Relaxed structures from a DFT study of the gas-phase oxygen transfer Ru(CH3)Cp(CO) + N2O → RuO(CH3)Cp(CO) + N2

They can include metastable forms and fragments. Learned potentials proposed many of the starting structures.

A free molecule (7 C, 8 H, 2 O and 1 Ru atoms, triplet), relaxed in ωB97X-D3(BJ):
18
pbc="F F F"
Ru -0.495 -0.253 -0.47
C 0.471 0.921 -1.918
H 1.479 0.508 -2.071
H 0.555 1.972 -1.601
H -0.071 0.88 -2.872
C -0.674 -0.634 1.801
H -1.63 -0.787 2.3
C 0.154 -1.643 1.251
H -0.078 -2.707 1.21
C 1.313 -1.02 0.69
H 2.143 -1.526 0.2
C 1.209 0.385 0.943
H 1.933 1.139 0.636
C -0.013 0.631 1.609
H -0.381 1.603 1.936
C -2.056 0.718 -0.878
O -2.99 1.333 -1.107
O -0.869 -1.521 -1.656

A free molecule (7 C, 8 H, 2 O and 1 Ru atoms, singlet), relaxed in ωB97X-D3(BJ):
18
pbc="F F F"
Ru 0.108 0.743 -0.136
C -1.996 0.782 -0.116
H -2.328 0.589 0.914
H -2.352 1.775 -0.421
H -2.424 0.025 -0.789
C 1.789 -0.742 -0.311
H 2.609 -0.601 -1.014
C 0.578 -1.473 -0.564
H 0.302 -1.955 -1.501
C -0.195 -1.43 0.616
H -1.189 -1.859 0.742
C 0.537 -0.716 1.625
H 0.202 -0.52 2.642
C 1.77 -0.319 1.055
H 2.539 0.277 1.547
C -0.071 1.37 -1.875
O -0.208 1.71 -2.959
O 0.331 2.344 0.546

The reactants' complex (7 C, 8 H, 2 N, 2 O and 1 Ru atoms, singlet), relaxed in ωB97X-D3(BJ):
20
pbc="F F F"
Ru -0.149 -0.407 -0.167
C 1.932 -0.262 -0.467
H 2.458 -1.23 -0.373
H 2.186 0.125 -1.467
H 2.377 0.433 0.27
C -1.855 0.569 0.921
H -2.376 0.129 1.772
C -2.219 0.416 -0.431
H -3.065 -0.155 -0.811
C -1.233 1.109 -1.231
H -1.237 1.207 -2.315
C -0.323 1.76 -0.336
H 0.525 2.375 -0.633
C -0.68 1.411 0.994
H -0.189 1.754 1.904
C -0.177 -1.72 -1.485
O -0.236 -2.474 -2.353
N 2.405 -1.476 2.603
N 1.447 -1.669 2.076
O 0.41 -1.893 1.529
